DFT-PBEsol predicts that Cs4(N3)3I (Im-3) (window: 90 400) has a position of the strongest Raman peak between 90 and 400 cm⁻¹ of 108 cm⁻¹, a Raman efficiency of the most intense line between 90 and 400 cm⁻¹ of 1655.3 10⁻⁹ per cm and steradian, a total Raman efficiency S_tot in the 90–400 cm⁻¹ window without LO lines of 1706.2 10⁻⁹ per cm and steradian, an area of the most intense Raman band in the 90–400 cm⁻¹ range as a percentage of the full-spectrum area of 93 % and a highest Γ-point phonon frequency without LO–TO splitting of 2078 cm⁻¹. optB88-vdW predicts that CaMg2I3Br3 (P31m) (window: 90 400) has a position of the strongest Raman peak between 90 and 400 cm⁻¹ of 122 cm⁻¹ and a highest Γ-point phonon frequency without LO–TO splitting of 248 cm⁻¹.